Simulation summary

compound & symmetry & expt. & theory & electronic permittivity & refractive index & birefringence & reflectance below the gap & electronic polarisability [Å³ per formula unit] \\
\hline
Ga$_{3}$LaSrO$_{7}$ & Cmm2, #35 & Ga3LaSrO7 (melilite, P-421m): refractive index 1.82 (single crystal, at 633 nm, Pr-doped) & HSE06 & 3.25 & 1.80 & 0.038 & 0.082 & 17.7 \\